DFT results

With r2SCAN, we obtain for LaMgRhSn2 (P4/nmm) an imaginary part of the interband dielectric function at 0.5 eV of 26, an imaginary part of the interband dielectric function at 0.75 eV of 16, an imaginary part of the interband dielectric function at 1 eV of 17, an imaginary part of the interband dielectric function at 1.25 eV of 19, an imaginary part of the interband dielectric function at 1.5 eV of 23 and an imaginary part of the interband dielectric function at 2 eV of 19.